Simulation summary

ωB97M-V/SMD//B3LYP-D4 gives the transition state in the aqueous cleavage of the Y-O bond of Y(OH)2(H2O)-OSi(OH)3 (a cluster model of a silicate of Y) by water (3 further explicit waters, in pure water, hydrolysis; at this point: Y-O breaks) an Y–O(leaving group) Wiberg bond index of 0.11.